compound & symmetry & system & theory & remark & result \\
\hline
theta-Al$_2$O$_3$ & C2/m & Si$_{Al}$ center, 4i, frac. coords. 0.09 0 0.3, growth conditions minimizing the defect's E$_{form}$ & r²SCAN with HSE06 band edges & further charges may be stable & formation energy for E$_F$ in the middle of the band gap -0.20 eV \\
tetragonal perovskite TiBaO$_3$ & - & La$_{Ti}$ center & hybrid DFT (HSE06) & further charges may be stable; By its imaginary polar vibration the perfect crystal would distort at 0 K, and these numbers are for the undistorted form & acceptor ionization energy (0/−) 0.35 eV; charge-state transition level (0/−) under the CBM 3.00 eV \\
4H-SiC & - & V$_{Si}$–O$_{i}$ & hybrid DFT (HSE06) & v_Si–O_i(-2) can rearrange into a lower defect; v_Si–O_i can rearrange into a lower defect; shallow levels aren't counted & lowest stable charge state -2 e \\
FeSe$_2$ & Pa$\bar{3}$ & As$_{Se}$ center & r²SCAN with HSE06 band edges & - & unpaired-spin count for q = 0 1; unpaired-spin count for q = -1 0.00 \\
GaSr$_2$GeN & P2$_1$/m & H$_{i}$ center, under the most favorable growth conditions for the defect & r²SCAN with HSE06 band edges & - & formation energy for E$_F$ in the middle of the band gap 0.81 eV \\
CdZnGe2P4 & I-4 & P vacancy & r²SCAN with HSE06 band edges & - & luminescence band width at 300 K for capture of an electron by the defect with charge 0 0.27 eV \\
NaP15 & P-1 & (001) surface, ending in P over 2 P, 2 P, P and P, from the bulk band edges & hybrid DFT (HSE06) & - & VBM depth below vacuum 5.85 eV \\
VCa$_3$N$_3$ & Cmcm & - & DFT (r2SCAN) & - & NN V–N separation 1.80 Å; NN Ca–N separation 2.43 Å \\